r2SCAN predicts that tetragonal MnAl<sub>3</sub> (P4<sub>2</sub>/mnm, No. 136) has a calculated band gap of 0.00 eV. In experiments on MnAl3 (phase not stated), the band gap is 0 eV (metallic, no gap).
HSE06 predicts that rhombohedral Au<sub>6</sub>Cu<sub>7</sub> (10-11) (R-3m, No. 166) (12.6-Å-thick slab) has a work function of 4.57 eV.
SevenNet-0 (machine-learned potential) gives a neutral Fe-on-Ni antisite (FeNi) (site 3 of 3) in tetragonal FeNi<sub>7</sub> (P4/mmm, No. 123) (Ni-rich case, periodic cell with 32 atoms) a formation energy of 0.02 eV.
optB88-vdW predicts that Ge incorporated on the As sublattice (GeAs) in scheelite-type LaAsO<sub>4</sub> (1 out of 4) (remark: doubtful: it includes the strain energy of another functional's geometry) has a substitution energy of 0.78 eV.
PET-MAD-S 1.6+D3(BJ) (machine-learned potential) predicts that a sheet of monoclinic ZrSn<sub>2</sub>S<sub>4</sub>Se<sub>2</sub> (C2/m, No. 12) (1-layer-thick film) has a formation energy of -0.87 eV/atom.
HSE12s predicts that tetragonal Nb<sub>2</sub>FeB<sub>2</sub> (P4/mbm, No. 127) has a density of states within about 0.4 eV of the Fermi level of 0.218 states/eV per atom, a spin polarisation near the Fermi level of -3.50 % and a largest spin moment on one atom of 3.261 μB.
HSE06 gives monoclinic YSc<sub>2</sub>N<sub>3</sub> (P2<sub>1</sub>/m, No. 11) a calculated band gap of 0.96 eV.
PBEsol predicts that a neutral Hf-on-Pd antisite (HfPd) in tetragonal HfPd<sub>2</sub>In (P4/mmm, No. 123) (pure-element reservoirs, 32-atom supercell) has a formation energy of 1.41 eV.
AM05 predicts that Nb6CuAs2 (P-62m) has a formation energy of -0.30 eV/atom.
r2SCAN predicts that tetragonal WMo<sub>2</sub>Co<sub>2</sub> (I4mm, No. 107) has a lattice constant a of 3.119 Å, a lattice constant c of 14.09 Å, a density of 11.96 g/cm³, a mean distance to the nearest neighbour of 2.573 Å and a shortest distance between two atoms of 2.524 Å.
HSE06 gives monoclinic Ti<sub>3</sub>MoCo<sub>2</sub>SiGe<sub>2</sub> (Pm, No. 6) (remark: doubtful: it includes the strain energy of another functional's geometry) a formation energy of -0.52 eV/atom.
PET-MAD-S 1.6 (machine-learned potential) gives orthorhombic Sr<sub>2</sub>PtH<sub>6</sub> (110) (Cmce, No. 64) (10.2-Å-thick slab) a surface energy of 0.67 J/m2.